PET-OMAD-S (machine-learned potential) gives the neutral Ir self-interstitial in tetragonal Sr₂IrPt₃Al₄ (space group #115) (30 atoms per supercell, pure elements as reference) (remark: doubtful: a label or description may not fit the structure that was computed) an E_f of 1.97 eV.
r2SCAN gives a neutral Ni monovacancy (site 4 of 4) in tetragonal Hf₂PdNi₉ (space group #123) (48 atoms per supercell, pure elements as reference) an E_f of 1.23 eV.
SevenNet-0 (machine-learned potential) gives neutral antisite Nb on the W sublattice in tetragonal Nb₂WCrC₂ (space group #99) (24 atoms per supercell, pure elements as reference) an E_f of 0.20 eV.
PET-OMat-S (machine-learned potential) gives a neutral Zn monovacancy (4-fold site) in monoclinic Zn₂GeSiN₄ (space group #6) (32 atoms per supercell, pure elements as reference) an E_f of 3.99 eV.
r²SCAN+D4 gives a neutral As monovacancy in hexagonal SrAuAs (space group #194) (24 atoms per supercell, pure elements as reference) (remark: doubtful) an E_f of 2.78 eV.
TM gives a neutral Pt monovacancy (next to 10 Pt and 2 Sc) in cubic ScPt₇ (space group #225) (Pt-rich case, periodic cell with 32 atoms) (remark: doubtful: it includes the strain energy of another functional's geometry) an E_f of 1.81 eV.
PBEsol predicts that a neutral Te monovacancy (next to 2 Cd and 2 Mg) in orthorhombic MgCd₂HgTe₄ (space group #38) (32 atoms per supercell, pure elements as reference) has an E_f of 2.76 eV.
r2SCAN predicts that neutral antisite Bi on the Te sublattice (next to 1 Bi and 5 In) in tetragonal In₃BiTe₄ (space group #139) (32 atoms per supercell, pure elements as reference) has an E_f of 0.63 eV.